Calculated properties

Na₃Ce₂ThS₆ (space group C2/m, No. 12) by r2SCAN → computed VBM–CBM gap 0.00 eV